{"compound": "Mo diffusion along the coincidence interface of Rh(111) with Al-terminated α-Al2O3(0001)", "system": "matched at 3:1 surface cells, rotated by 30°, Al2O3 strained by -2.2% and -2.2%", "method": "GGA-PBEsol", "remark": "the same calculation in r2SCAN missed its lab check; an idealized interface; the cell's two interfaces act on each other across the thin layer", "diffusion barrier of the Mo_RhV_Rh pair along [-101] [eV]": 2.00, "diffusion barrier of the Mo_RhV_Rh pair along [1-21] [eV]": 2.00}